First-principles data

tetragonal ordered CsRbTe0.75Se0.25 (I4mm, No. 107) by HSE06 hybrid DFT (remark: doubtful: it includes the strain energy of another functional's geometry) => energy relative to the composition-weighted average of CsRbTe and CsRbSe in their P4/nmm forms 4.642 meV atom⁻¹